Simulation summary

1. Li3PbC2 (Imm2): PBE formation energy 0.49 eV/atom
2. tetragonal Al2CuIr (P4/mmm, No. 123): PBE formation energy -0.57 eV/atom
3. Zr6C5N (P-3m1): vdW-DF-cx (remark: doubtful: it includes the strain energy of another functional's geometry) formation energy -1.25 eV/atom
4. TaNbO5 (P1): PBE (remark: doubtful: it includes the strain energy of another functional's geometry) formation energy -2.71 eV/atom
5. orthorhombic Zr3N2O3 (Cmc21, No. 36): LDA (remark: doubtful: it includes the strain energy of another functional's geometry) formation energy -2.95 eV/atom
6. monoclinic PbSnSi (C2/m, No. 12): LDA (remark: doubtful: it includes the strain energy of another functional's geometry) formation energy 0.25 eV/atom
7. hexagonal AlNi3 (P63/mmc, No. 194): revPBE (remark: doubtful: it includes the strain energy of another functional's geometry) formation energy -0.39 eV/atom; vs observed: AlNi3 (Pm-3m): formation enthalpy = -153 kJ/mol, or -0.397 eV/atom (298 K, Knudsen effusion mass spectrometry)
8. monoclinic BaCO3 (C2/m, No. 12): LDA formation energy -2.52 eV/atom; vs observed: BaCO3 (Pnma): formation enthalpy = -1213 kJ/mol (298 K)